DFT results

MnB4 in P21/c, gap: HSE06, wavelength: 365, period: 100, width: 30, height: 150 / r²SCAN, with independent particles / real part of the film's complex refractive index at 365 nm: 3.32 / 365 nm k value of the film: 2.37
Hf3Co2In3 in P-62m, No. 189, gap: HSE06, wavelength: 365, period: 100, width: 30, height: 150 / PBEsol, with independent particles / real part of the film's complex refractive index at 365 nm: 2.68 / 365 nm k value of the film: 3.01
Ti6AuIn in Pm-3, No. 200, gap: HSE06, wavelength: 365, period: 100, width: 30, height: 150 / PBEsol, with independent particles / real part of the film's complex refractive index at 365 nm: 2.11 / 365 nm k value of the film: 2.47
ZnCr3(SO4)6 in R3, No. 146, gap: HSE06, wavelength: 365, period: 100, width: 30, height: 150 / r²SCAN with the gap of HSE06, with independent particles / real part of the film's complex refractive index at 365 nm: 1.68 / 365 nm k value of the film: 0.04